amorphous InGaZnO4 generated with a cooling rate of 270 K/ps, O atom (bonded to 2 In, 1 Ga and 1 Zn; to 1 In, 1 Ga and 2 Zn without the defect; 3.54 Å from the defect) at an O vacancy (charge +2; the missing O was bonded to 2 In and 2 Zn; nearest metals In at 2.2 Å, In at 2.4 Å, Zn at 2.7 Å, Zn at 2.9 Å and Zn at 3.1 Å) / LAK on r2SCAN geometries (remark: such values missed their lab check; a learned potential made the glass) / ¹⁷O QCC (C_Q) -1.95 MHz